When Co5PtCu6 (P-62m, no. 189) is calculated with r²SCAN, the alloy formation enthalpy from the P63/mmc parent compounds CoCu and PtCu is 13.77 meV atom⁻¹, the Poisson's ratio from the Hill-averaged bulk and shear moduli is 0.335, the longitudinal wave velocity of the polycrystalline aggregate is 5.125 km s⁻¹, the transverse wave speed c_T in a polycrystalline solid is 2.555 km s⁻¹ and the elastic Debye temperature θ_D is 375.5 K.